Calculated properties

Compound, Space group, System, Method, Remark, Workfunction [eV]
(1 1 0)-oriented tetragonal La2AsTe surface, P4/mmm, t_film = 15.6 Å, r²SCAN, -, 2.81
(1 0 1)-oriented tetragonal PtAu4 surface, I4/m, t_film = 3.4 Å, HSE, -, 5.25
(1 1 0)-oriented cubic RhCoZnAl surface, F-43m, t_film = 4.1 Å, r²SCAN, -, 4.47
(1 1 0)-oriented tetragonal WAs surface, I41md, t_film = 4.7 Å, r²SCAN, -, 4.95
(11-20)-oriented rhombohedral BaMgAuAg surface, R3m, t_film = 4.7 Å, HSE, doubtful, 3.11
(11-20)-oriented hexagonal Rh2Zn4GeSi surface, P-6m2, t_film = 10.2 Å, GGA-PBEsol, -, 4.79
(1 1 0)-oriented orthorhombic ScInMnSe3 surface, Cmcm, t_film = 7.4 Å, GGA-PBEsol, not the ground state, 4.68
TaNi2Te3, -, 2D slab, HSE, -, 4.79